First-principles data

Formula & Symmetry & Case & Theory & Remark & Result \\
\hline
In-Ga-Zn oxide (amorphous, 3:1:1 metal atomic ratio) & - & O atom (neighbours Zn at 1.98 Å (which has 5 O), Zn at 2.08 Å (6 O), In at 2.14 Å (5 O), In at 2.18 Å (5 O)), quenched, defect-free, sample ID 8 & HSE06 ΔSCF on r²SCAN geometries & not checked against measurements; a learned potential made the glass & O 1s chemical shift in binding energy, referenced to the average of all O sites in the defect-free film -0.33 eV \\
ZrSSe-on-SnSe2 bilayer, AbC AbC stacked, with the ZrSSe layer ordered S-Zr-Se upward & - & site letters run upward, cations lowercase and anions uppercase, layers constrained to equal in-plane lattice constants & optB86b-vdW & not checked against measurements & electrostatic potential jump from the vacuum below to the vacuum above -32.5 mV; interlayer shear frequency ω_S in the rigid-layer model 15.3 cm-1; interlayer breathing mode frequency in the rigid-layer approximation 31.5 cm-1 \\
Be and Ge co-doped wurtzite GaN (4.17% and 4.17% of cation sites, respectively) & - & fully relaxed, single Ga44Be2Ge2N48 SQS & DFT (LDA) & the same calculation in r2SCAN+rVV10 missed its lab check & ε_∞ perpendicular to c 5.63; ε_∞,∥ 5.81 \\
polar orthorhombic (Pca21) ZrO2 with Na on 6.25% of the cation sites and compensating vacancies on 4.69% of the O sites & - & stress-free, one Zr30Na2O61 SQS, monodomain, 1 = long axis, 3 = polarization direction with fluorite as the nonpolar reference & DFT-r2SCAN & not checked against measurements & d33 -0.2 pm/V; d31 -1.3 pm/V; d32 -3.7 pm/V; d15 -0.1 pm/V; d24 8.7 pm/V; effective piezoelectric coefficient d33,f of a clamped film along c -1.81 pm/V \\
near-interface O vacancy in HfO2/GaN(0001) & - & 1.5 Å into amorphous HfO2 from interface 2 (N face, (000-1), of GaN), site bonded to 3 Hf & DFT-HSE06 & one site in one model; a nearby site is lower; a lower state of another sort isn't counted; the defect moves or rebonds away from this site; a lower structure may be missing; this method missed its lab check & effective Hubbard correlation energy U of the defect at charge +1 1.92 eV \\
In-Ga-Zn oxide (amorphous, 1:3:6 metal atomic ratio) & - & Zn atom (bonded to 3 O and 1 H; to 4 O without the defect; 1.93 Å from the defect) at an O vacancy holding two H (charge 0; as two H on metals; the missing O was bonded to 2 Ga and 1 Zn; nearest metals Ga at 1.8 Å, Ga at 1.9 Å, Zn at 2.5 Å, Ga at 2.6 Å and Zn at 3.2 Å) & LAK on r²SCAN geometries & such values missed their lab check; a learned potential made the glass & electric quadrupole interaction constant C_Q(⁶⁷Zn) 41.2 MHz \\
substrate-free single-layer h-BN & - & one impact of a neutral 5 eV O atom, incident along the normal, on a line that passes 0.71 Å from B at the top and 0.73 Å from N at the top, slab at 0 K & DFT-r2SCAN & not checked against measurements; one trajectory, not a mean & lasting energy change of the relaxed slab holding the O and whatever left it, at rest, relative to the untouched slab and the free projectile -1.25 eV \\
the product complex of the gas-phase protolysis Sn(N(CH3)2)4 + CH3OH → Sn(N(CH3)2)3(CH3O) + HN(CH3)2 & - & singlet & PW6B95-D3(BJ)//ωB97X-D3(BJ) & not checked against measurements & enthalpy minus the summed enthalpies of the isolated reactants, all at 298 K -66.5 kJ mol⁻¹ \\
the reaction SiH3N(CH3)2* → SiH2N(CH3)2* + H* on Si-terminated TaSi2(10-12) precovered with 3.9 N(CH3)2 per nm² & - & 1.53 nm² cell & harmonic transition-state theory on r²SCAN+rVV10//rev-vdW-DF2 & the same calculation in rev-vdW-DF2 missed its lab check on clean surfaces' barriers; the layer rearranges into a higher form than its reference, and a lower one may exist; any barrier to entering the layer is left out; no saddle, as the path falls straight to the products; may be too fast, as any rise to the separated fragments isn't counted & log10 of the reactive uptake coefficient at 300 °C, excluding site blocking by the layer -1.3 \\
amorphous In2O3 & - & In atom (bonded to 6 O; 3.24 Å from the defect) at two interstitial H from a split H2 (charge 0; as one H on metal and a hydroxyl; the metals nearest to either H are In at 1.7 Å, In at 2.7 Å, In at 2.8 Å, In at 2.9 Å and In at 3.2 Å) & LAK on r²SCAN geometries & such values missed their lab check, which had only other elements; a learned potential made the glass; includes a lasting rearrangement of the glass & ¹¹⁵In NQCC (C_Q) -279 MHz \\
silicon-doped, cation-deficient Al0.75Sc0.25N, hexagonal BN-like polymorph with planarity enforced, 6.25% dopant and 2.08% compensating vacancies on cation sites & - & +3% biaxial strain relative to the wurtzite phase's (0001) plane, one Al32Sc12Si3N48 SQS cell & r²SCAN+rVV10 & not checked against measurements & relative energy with respect to the wurtzite film 120.3 meV per formula unit \\
Co & P63/mmc & free-standing 1.19 nm thick (0001) film, 6 atomic layers, with 9.6 O atoms/nm² adsorbed in an ordered layer on the top face, 300 K, current along [11-20] & RPBE on rescaled PBEsol geometries & not checked against measurements; for the clean film: a lower magnetic state may have been missed & ballistic conductance relative to the clean film along the same crystal direction 0.752 \\
bare ZrN(100) & - & etch step XeF2(g) → 2 F (each on 1 Zr) + Xe (near the surface, with no covalent bond to it) (XeF2 breaking its Xe-F bond), 1.36 nm² cell & rev-vdW-DF2//r²SCAN+rVV10 & not checked against measurements; its electronic state is in doubt & E(product) − E(separated reactants) -8.60 eV \\
antipolar orthorhombic (Pbca) Hf0.75Zr0.25O2 with Ga on 12.5% of the cation sites and compensating vacancies on 3.12% of the O sites & - & stress-free, one quasi-random Hf21Zr7Ga4O62 cell & DFT-r2SCAN & not checked against measurements & minimum pseudocubic lattice parameter 5.003 Å; intermediate pseudo-cubic cell parameter 5.055 Å; longest pseudocubic axis 5.195 Å \\
Al(C2H5)3Cl* + Cu* → Al(C2H5)2Cl* + Cu(C2H5)* on θ-CuAl2(101) with mixed Al/Cu termination & - & - & r²SCAN+rVV10//rev-vdW-DF2 & this method puts whole depositions too far uphill & ΔE_rxn (species adsorbed separately) -0.81 eV \\
molecular O2 trapped interstitially in an amorphous In/Ga/Zn oxide, In:Ga:Zn = 2:1:3 & - & at a site beside a void where it rests at charge 0 as a triplet O2 molecule, with O bonded to Zn at 2.36 Å, Zn at 2.43 Å, and O bonded to Zn at 2.20 Å & HSE06 (relaxed in HSE06) & a learned potential made the glass; not checked against measurements, and a related check on crystals missed; one site in one model; includes a lasting rearrangement of the glass & (−/2−) thermodynamic transition level below the conduction band edge 1.10 eV \\